DFT results

Calculations on La2AgSi3 (P-6m2, no. 187) with r2SCAN meta-GGA yield a unit cell dimension a of 4.260 Å, a lattice parameter c of 8.702 Å, a density of 5.705 g/cc and a mean distance to the closest neighbouring atom of 2.727 Å.
With r2SCAN+D3(BJ), we obtain for ZrSeTe (P3m1, no. 156) a unit cell dimension a of 3.886 Å, a lattice parameter c of 6.481 Å, a density of 5.836 g/cc, a mean distance to the closest neighbouring atom of 2.759 Å and a mean nearest-neighbour (NN) distance of zirconium for a coordination number of 6 of 2.797 Å.
Calculations on ZnNbF6 (P312, no. 149) (at 15 GPa) with r2SCAN meta-GGA yield a unit cell dimension a of 4.620 Å, a lattice parameter c of 4.662 Å, a density of 5.245 g/cc, a mean distance to the closest neighbouring atom of 1.954 Å, a shortest bond length from Nb to its first coordination sphere of 1.954 Å and a distance from niobium to the furthest atom in its first coordination sphere of 1.954 Å.
With r2SCAN meta-GGA, we obtain for CsRbAuP (P21/m, no. 11) a unit cell dimension a of 6.388 Å, a length of lattice vector b of 6.571 Å, a lattice parameter c of 6.730 Å, a density of 5.559 g/cc, a mean distance to the closest neighbouring atom of 2.984 Å and a lattice parameter β (conventional cell) of 109.3 deg.
Calculations on Ga4P2AsSb (P3m1) (-2% uniaxial strain along [1-100]) with r2SCAN meta-GGA yield a unit cell dimension a of 3.946 Å, a lattice parameter c of 13.26 Å, a density of 4.927 g/cc, a mean distance to the closest neighbouring atom of 2.403 Å, a shortest bond length from P to its first coordination sphere of 2.354 Å and a distance from phosphorus to the furthest atom in its first coordination sphere of 2.419 Å.
Calculations on Ge4SSeTe2 (R3m) (at 3 GPa) with r2SCAN meta-GGA yield a unit cell dimension a of 3.983 Å, a lattice parameter c of 40.53 Å, a density of 5.875 g/cc and a mean distance to the closest neighbouring atom of 2.687 Å.
Calculations on Mg4TaNbN6 (Cm) (+0.8% biaxial strain in the (100) plane) with r2SCAN meta-GGA yield a unit cell dimension a of 5.911 Å, a length of lattice vector b of 10.21 Å, a lattice parameter c of 5.282 Å, a density of 4.743 g/cc, a mean distance to the closest neighbouring atom of 1.977 Å and a shortest bond length from Mg to its first coordination sphere of 2.079 Å.
Calculations on BaS2 (Immm, no. 71) (+3.6% biaxial strain in the (010) plane) with HSE06 hybrid DFT yield a unit cell dimension a of 5.585 Å, a length of lattice vector b of 5.463 Å, a lattice parameter c of 6.263 Å, a density of 3.501 g/cc, a mean distance to the closest neighbouring atom of 2.474 Å and a shortest bond length from S to its first coordination sphere of 2.089 Å. Experiment gives unstrained BaS2 (YbS2 type, C2/c) a density of 3.84 g/cm³ (single crystal, X-ray density, X-ray diffraction).
With r2SCAN meta-GGA, we obtain for Cd4BeTe5 (R3m) a unit cell dimension a of 4.507 Å, a lattice parameter c of 55.80 Å, a density of 5.564 g/cc, a mean distance to the closest neighbouring atom of 2.721 Å, a shortest bond length from Te to its first coordination sphere of 2.426 Å and a distance from tellurium to the furthest atom in its first coordination sphere of 2.828 Å.
With r2SCAN meta-GGA, we obtain for CaScTaIr2 (I-4m2) a unit cell dimension a of 4.368 Å, a lattice parameter c of 10.96 Å, a density of 10.33 g/cc and a mean distance to the closest neighbouring atom of 2.753 Å.
With r2SCAN meta-GGA, we obtain for TaIrCu4 (F-43m, no. 216) a unit cell dimension a of 6.704 Å, a density of 13.83 g/cc and a mean distance to the closest neighbouring atom of 2.502 Å.
With r2SCAN meta-GGA, we obtain for anticotunnite Li2O (+1.2% biaxial strain in the (001) plane) a unit cell dimension a of 5.115 Å, a length of lattice vector b of 3.127 Å, a lattice parameter c of 5.779 Å, a density of 2.147 g/cc, a mean distance to the closest neighbouring atom of 1.940 Å and a shortest bond length from Li to its first coordination sphere of 1.937 Å. Measurements on unstrained Li2O (Fm-3m) find a density of 2.013 g/cm³ (given as specific gravity).